HfO₂ (amorphous, 6.7 surface OH per nm²), surface Hf atom (bonded to 6 O, and to S of the adsorbate; 3.3 Å below the adsorbate-free surface's top heavy atom) beside intact adsorbed HexSH, surface concentration Γ = 0.84 nm⁻² | r²SCAN ΔSCF on r²SCAN+rVV10 geometries (remark: its lab check passed, but had no case like this; one small patch, and a learned potential made the glass; less sure for a transition metal in a compound) | binding energy offset of the hafnium 4f7/2 photoemission peak from the substrate's own peak 0.18 eV | Hf 4f7/2 core-level shift excluding final-state screening, relative to the same line of the substrate 0.16 eV | screening component of the substrate-referenced hafnium 4f7/2 binding-energy shift 0.02 eV
low-density amorphous InGaZnO₄ (4.75 g/cm³), O atom (bonded to 1 In, 1 Ga and 1 Zn at 1.85 to 2.16 Å), defect-free, melt-quenched sample 2 | r2SCAN (remark: such values missed their lab check; a learned potential made the glass) | C_Q(¹⁷O) 4.93 MHz | quadrupole asymmetry parameter η 0.33
reactant complex of the gas-phase oxidative addition Ir(C2H4)Cp + CH3CH2I → Ir(C2H4)(C2H5)CpI, singlet state | PBE0-D3(BJ)//ωB97X-D3(BJ) (remark: not checked against measurements) | ΔH(298 K) relative to separated reactants -108.6 kJ mol⁻¹
amorphous In-Ga-Zn-O (In:Ga:Zn = 1:3:2), O atom (bonded to 1 In, 1 Ga and 1 Zn; 3.31 Å from the defect) at an O vacancy (charge 0; the missing O was bonded to 3 In and 1 Ga; nearest metals Ga at 1.7 Å, In at 2.2 Å, In at 2.5 Å, In at 2.6 Å and Zn at 3.1 Å) | r2SCAN (remark: not checked against measurements; a learned potential made the glass; with the core hole its sign may differ) | initial-state ΔBE(O 1s) vs. the O mean in the defect-free film -0.34 eV | O 1s BE shift (initial state only, same atom, defective minus pristine) -0.07 eV
wz-Al₀.₆₇Sc₀.₃₃N with a cation-site Gd concentration of 8.33%, zero external stress, random alloy modelled by one Al₂₈Sc₁₆Gd₄N₄₈ SQS | r²SCAN+rVV10 | mean Bader charge on Al atoms 2.49 e | mean Bader charge on Sc atoms 1.88 e | mean Bader charge on Gd atoms 1.85 e | mean Bader charge on N atoms -2.23 e
β-Si3N4 (P63/m), Cd on Si's site, net spin 2 μB at charge 0 and 1 μB at charge -1 | DD-r²SCAN (remark: the spin is unsure; such values missed their lab check) | full width at half maximum of the emission band at 0 K for electron capture at charge 0 0.58 eV
CH₃N(CH₃)CH₂CHN(CH₂)CH₂ adsorbed on the (111) facet of NiSi₂ with Si as the terminating layer | rev-vdW-DF2 (remark: this method missed its lab check) | formation energy referenced to gas-phase CH₄, NH₃ and H₂ 5.20 eV
4H-SiC (P63mc), interstitial Zn, 4H polytype, charge +2, no free-carrier scattering, 1e20 defects/cm³ | PBEsol (partly with r²SCAN force constants) + T-matrix and Boltzmann transport (remark: the same calculation in r2SCAN missed its lab check on dopants that give free carriers; the defect's scattering is probably a little low) | average phonon-defect relaxation rate 1/τ at 2 THz, force-constant change only 0.087 ns⁻¹ | average phonon-defect relaxation rate 1/τ at 3 THz, force-constant change only 0.50 ns⁻¹ | average phonon-defect relaxation rate 1/τ at 4 THz, force-constant change only 1.9 ns⁻¹ | average phonon-defect relaxation rate 1/τ at 6 THz, force-constant change only 17 ns⁻¹ | average phonon-defect relaxation rate 1/τ at 8 THz, force-constant change only 110 ns⁻¹ | average phonon-defect relaxation rate 1/τ at 12 THz, force-constant change only 160 ns⁻¹